Computed values

Calculations on Co at an interstitial site in Mg₃CdTe₄ (space group P-43m, no. 215) (alloy with ordered site occupancies) with HSE yield a minimum Co–Te interatomic distance in charge state +2 of 2.69 Å, a minimum Co–Te interatomic distance in charge state +1 of 2.71 Å and a minimum Co–Cd interatomic distance in charge state -1 of 2.62 Å.